F-terminated α-quartz SiO₂(0001) (9.7 F/nm²), etch step (*O)SiF3 + H(g) → *O• + SiHF3(g) (H• breaking the last Si-O back bond, from the Si side; once the site has reacted with 1 HF), computational cell spanning 1.44 nm² in the surface plane
functional: RPBE//r2SCAN+rVV10
remark: r2SCAN+rVV10 missed its lab check on barriers; a lower path may exist; semilocal DFT tends to lower or remove radicals' barriers
activation energy from the adsorbed state: 1.86 eV
energy of the transition state with respect to the infinitely separated reactants: 1.89 eV
E(TS) − E(adsorbed products): 0.72 eV
overall activation energy (maximum energy rise from any state to any later state, desorption included): 1.89 eV